DFT results

[DFT-r2SCAN] monoclinic ZrO2 [P2_1/c, monoclinic], migration of the N_O–Va_O pair, path: the lowest for long-range travel along one line, charge -1 (remark: a rival form or path lies close; not checked against measurements): migration barrier at a hydrostatic volume change of -1.5% = 2.676 eV, migration barrier at a hydrostatic volume change of +1.5% = 2.754 eV, migration barrier at -2% biaxial strain in the (001) plane = 2.702 eV, migration barrier at +2% biaxial strain in the (001) plane = 2.697 eV, migration barrier at -1% strain under uniaxial stress along [100] = 2.688 eV, migration barrier at +1% strain under uniaxial stress along [100] = 2.726 eV
[DFT-r2SCAN] m-HfO2, migration of the Zr interstitial, path: the lowest for long-range travel along one line, charge +2 (remark: a rival form or path lies close; not checked against measurements): migration barrier at a hydrostatic volume change of -1.5% = 2.572 eV, migration barrier at a hydrostatic volume change of +1.5% = 2.178 eV, migration barrier at -2% biaxial strain in the (001) plane = 2.506 eV, migration barrier at +2% biaxial strain in the (001) plane = 2.199 eV, migration barrier at -1% strain under uniaxial stress along [100] = 2.399 eV, migration barrier at +1% strain under uniaxial stress along [100] = 2.348 eV